Simulation summary

Pt(111) deposited on Ta$_{2}$C(0001), coincidence cell 2
functional: r2SCAN+rVV10
work of separation (WoS): 6.21 J m-2
shortest nearest-neighbour distance across the interface: 2.52 angstrom
junction contact potential: 0.808 eV

Cm ScAl3N4(010) [wurtzite (11-20)] on C2/m NiPS3(001)
functional: r2SCAN+rVV10
work of separation (WoS): 0.400 J m-2
shortest nearest-neighbour distance across the interface: 2.94 angstrom
interface dipole barrier: -0.116 eV

PbI$_{2}$(0001) [4H polytype] deposited on InS(010)
functional: r2SCAN+rVV10
work of separation (WoS): 0.205 J m-2
shortest nearest-neighbour distance across the interface: 3.77 angstrom
interface dipole barrier: -0.256 eV

TiN(100) deposited on fcc Co(111)
functional: r2SCAN+rVV10
work of separation (WoS): 2.45 J m-2
shortest nearest-neighbour distance across the interface: 2.04 angstrom
junction contact potential: -2.34 eV

C2/m Ga4GeO8(20-1) on Pnnm InS(010)
functional: r2SCAN+rVV10
work of separation (WoS): 0.946 J m-2
shortest nearest-neighbour distance across the interface: 2.16 angstrom
interface dipole barrier: 0.754 eV

KCl(110) deposited on hexagonal CdSe(11$\bar{2}$0), coincidence cell 2
functional: r2SCAN+rVV10
work of separation (WoS): 0.285 J m-2
shortest nearest-neighbour distance across the interface: 2.70 angstrom
interface dipole barrier: -1.18 eV

SnO$_{2}$(110) deposited on Ag$_{2}$GeS$_{3}$(100)
functional: r2SCAN+rVV10
work of separation (WoS): 0.428 J m-2
shortest nearest-neighbour distance across the interface: 2.42 angstrom
interface dipole barrier: 0.326 eV

ZrNi$_{3}$(0001) deposited on trigonal La$_{2}$O$_{3}$(0001)
functional: r2SCAN+rVV10
remark: this method failed a lab check: work of separation
work of separation (WoS): 1.64 J m-2

ThN(100) deposited on CaSe(100)
functional: r2SCAN+rVV10
remark: this method failed a lab check: work of separation
work of separation (WoS): 0.749 J m-2

hexagonal GaN(10$\bar{1}$0) deposited on BiGaO$_{3}$(100), coincidence cell 2
functional: r2SCAN+rVV10
work of separation (WoS): 2.03 J m-2
shortest nearest-neighbour distance across the interface: 1.87 angstrom
interface dipole barrier: 0.823 eV

PdCoO$_{2}$(0001) deposited on NdSb(100), coincidence cell 2
functional: r2SCAN+rVV10
work of separation (WoS): 3.27 J m-2
shortest nearest-neighbour distance across the interface: 2.51 angstrom
junction contact potential: 0.564 eV

SrCl$_{2}$(111) deposited on ε-GaSe(0001)
functional: r2SCAN+rVV10
work of separation (WoS): 0.162 J m-2
shortest nearest-neighbour distance across the interface: 3.48 angstrom
interface dipole barrier: 0.101 eV

NaF(100) deposited on CaBr$_{2}$(110), coincidence cell 2
functional: r2SCAN+rVV10
work of separation (WoS): 0.126 J m-2
shortest nearest-neighbour distance across the interface: 3.11 angstrom
interface dipole barrier: -0.150 eV

MgF$_{2}$(100) deposited on CuPN$_{2}$(101)
functional: r2SCAN+rVV10
work of separation (WoS): 0.770 J m-2
shortest nearest-neighbour distance across the interface: 1.93 angstrom
interface dipole barrier: 0.667 eV

FeCo(110) deposited on BAs(110)
functional: r2SCAN+rVV10
remark: this method failed a lab check: work of separation
work of separation (WoS): 2.86 J m-2

I4/mcm Fe2B(101) on I4/mcm Co2B(101)
functional: r2SCAN+rVV10
work of separation (WoS): 6.21 J m-2
shortest nearest-neighbour distance across the interface: 2.05 angstrom
junction contact potential: -0.293 eV

Fm-3m Ag(100) on P-6m2 TaN(10-10)
functional: r2SCAN+rVV10
work of separation (WoS): 1.77 J m-2
shortest nearest-neighbour distance across the interface: 2.28 angstrom
junction contact potential: -1.19 eV

Al(111) deposited on cubic ZnS(111)A, coincidence cell 2
functional: r2SCAN+rVV10
remark: this method failed a lab check: work of separation
work of separation (WoS): 1.04 J m-2

KF(100) deposited on Sr$_{2}$TiO$_{4}$(001)
functional: r2SCAN+rVV10
work of separation (WoS): 1.02 J m-2
shortest nearest-neighbour distance across the interface: 2.54 angstrom
interface dipole barrier: -1.04 eV

SnSe$_{2}$(0001) deposited on CdCl$_{2}$(0001)
functional: r2SCAN+rVV10
work of separation (WoS): 0.232 J m-2
shortest nearest-neighbour distance across the interface: 3.80 angstrom
interface dipole barrier: 0.0419 eV

Fm-3m MgO(100) on Fm-3m MgSe(100)
functional: r2SCAN+rVV10
work of separation (WoS): 0.457 J m-2
shortest nearest-neighbour distance across the interface: 2.05 angstrom
interface dipole barrier: -0.679 eV

ScN(100) deposited on Y$_{2}$Ti$_{2}$O$_{7}$(100)
functional: r2SCAN+rVV10
work of separation (WoS): 0.743 J m-2
shortest nearest-neighbour distance across the interface: 1.97 angstrom
interface dipole barrier: -0.513 eV

PtSn(10$\bar{1}$0) deposited on 4H SiC(11$\bar{2}$0)
functional: r2SCAN+rVV10
remark: this method failed a lab check: work of separation
work of separation (WoS): 1.91 J m-2

CuGaS$_{2}$(103) deposited on CuBSe$_{2}$(103)
functional: r2SCAN+rVV10
work of separation (WoS): 1.71 J m-2
shortest nearest-neighbour distance across the interface: 1.93 angstrom
interface dipole barrier: 0.479 eV

bcc W(110) deposited on Os(10$\bar{1}$1), coincidence cell 4
functional: r2SCAN+rVV10
work of separation (WoS): 7.12 J m-2
shortest nearest-neighbour distance across the interface: 2.48 angstrom
junction contact potential: -0.579 eV

AlSb(110) deposited on Ga$_{2}$Se$_{3}$(010)
functional: r2SCAN+rVV10
work of separation (WoS): 0.537 J m-2
shortest nearest-neighbour distance across the interface: 2.46 angstrom
interface dipole barrier: 0.00765 eV

ZrTe$_{3}$(101) deposited on monoclinic HfO$_{2}$(111), coincidence cell 2
functional: r2SCAN+rVV10
remark: this method failed a lab check: work of separation
work of separation (WoS): 0.403 J m-2

Ti(10$\bar{1}$0) deposited on MgTe(10$\bar{1}$0)
functional: r2SCAN+rVV10
remark: this method failed a lab check: work of separation
work of separation (WoS): 1.70 J m-2

Fm-3m NaBr(100) on P-4m2 InGaSb2(001) [zincblende (100)]
functional: r2SCAN+rVV10
work of separation (WoS): 0.243 J m-2
shortest nearest-neighbour distance across the interface: 3.13 angstrom
interface dipole barrier: -0.574 eV

PdCoO$_{2}$(0001) deposited on Ti$_{2}$AlC(0001), coincidence cell 2
functional: r2SCAN+rVV10
work of separation (WoS): 6.83 J m-2
shortest nearest-neighbour distance across the interface: 1.90 angstrom
junction contact potential: 3.17 eV

CaS(100) deposited on NdOCl(001)
functional: r2SCAN+rVV10
work of separation (WoS): 0.698 J m-2
shortest nearest-neighbour distance across the interface: 2.74 angstrom
interface dipole barrier: -0.527 eV

ZrSe$_{2}$(0001) deposited on HfSe$_{2}$(0001)
functional: r2SCAN+rVV10
work of separation (WoS): 0.327 J m-2
shortest nearest-neighbour distance across the interface: 3.73 angstrom
interface dipole barrier: 0.0389 eV